DFT results

- PbGe (space group F-43m), with the lattice vectors of SnGe: MS2 theoretical band gap Eg 0.00 eV
- platinum silicide (PtSi) (space group P63/mmc), P = 12 GPa: LDA DOS within ~0.2 eV of EF 0.339 states/eV per atom, ⟨vF⟩ 9.007 10⁵ m/s, ΔH relative to Pnma 181.8 meV atom⁻¹
- vanadium(III) chloride (VCl3), free-standing 2D crystal, biaxially strained in plane by +3%: PBEsol E_vac − EF 5.73 eV
- ordered In0.5Ga0.5P0.75As0.25 (space group Pm): r2SCAN+D3(BJ) (remark: doubtful: it includes the strain energy of another functional's geometry) E_f -0.38 eV/atom